First-principles data

| Crystal | Space group | System | Theory | Remark | Result |
|---|---|---|---|---|---|
| Mo₄Ti | R-3m | (0001)-oriented surface, 4.5 Å thick | HLE17 | - | E_vac − EF 4.0 eV |
| Zr₂BTe | P6₃/mmc | neutral zirconium vacancy, 32-atom supercell | r²SCAN | - | average outward displacement of the defect's nearest neighbors 0.114 Å; maximum atomic displacement in the host lattice 0.114 Å |
| Sn₃PtIr₂La₃ | P-62m | (10-10)-oriented surface, 19.4 Å thick | HSE | - | E_vac − EF 2.8 eV |
| CrCs₂F₆ | - | (110) thin film, thickness of about 13 Å, with substitution of the outermost F by H | HSE12 | - | IP 7.2 eV |
| AuAgIn4 | P4/mmm | neutral Au vacancy, 24-atom cell | HSE | - | density of electronic states g(E) within roughly 0.4 eV on either side of the Fermi level 0.331 states/eV per atom |
| GeCu₂O₄ | Fddd | substitutional molybdenum on the germanium site, 1 of 4 replaced | HSE | - | computed largest Eg near the Fermi energy 2.023 eV; computed occupied-unoccupied gap 0.142 eV; total magnetization of the cell 0.000 μ_B; largest single-site spin moment (m_max) 0.717 μ_B |
| Ca₂C₃ | Pnnm | - | TASK | - | me* 0.70 mₑ |
| Zn₄PdPt₃Ba₂ | P-4m2 | neutral zinc vacancy (site 2 of 3), 30 atoms per supercell, pure elements as reference | HSE | doubtful: it includes the strain energy of another functional's geometry | formation energy E_f 1.4 eV |
| Al₄CuTi₅ | P4/mmm | - | MS-B86bl | - | density of electronic states g(E) within roughly 0.2 eV on either side of the Fermi level 0.805 states/eV per atom |
| W2Ga2Al7 | C2/m | (010) surface, 8.1 Å film | HISS+SOC | doubtful: it includes the strain energy of another functional's geometry | E_surf 1.5 J m-2 |
| PdTiGe | P-6m2 | - | SevenNet-l3i5 (machine-learned potential) | without LO-TO splitting | top zone-centre optical mode 237 cm-1 |
| Pd₂Nb₅ | I4/mmm | - | PET-OMat-S (machine-learned potential) | - | cell volume per atom 17 Å3/atom |